MgSrTe2 in R-3m, rhombohedral was studied in DD-r2SCANH with spin-orbit coupling, where its excess of the least direct gap over the band gap by DD-r2SCANH equals 0.58 eV.

Within hybrid DFT (HSE06), Be6KI13 in R-3, rhombohedral is found to have a calculated least direct gap of 3.59 eV.

Measurements on La (P63/mmc) find a Young's modulus of 37.46 GPa (polycrystal, 298 K). Measurements on La (dhcp, P63/mmc) find a shear modulus of 14.9 GPa. Within DFT (r2SCAN), fcc La in Fm-3m is found to have a shear modulus of 11 GPa and a Young's modulus of 28 GPa.

Within DFT (r2SCAN), a (10-11)-oriented surface of Al2F7 in R3m, rhombohedral (remark: may be polar) is found to have a surface energy of 0.80 J/m2.